{"compound": "Rh single atom + V_Se(top) + V_Se(bottom), same column, in free-standing 1H-MoSe₂ monolayer", "system": "as adsorbed", "method": "r2SCAN+rVV10", "remark": "this method missed its lab check", "distance from the sheet's mid-plane [Å]": 1.90}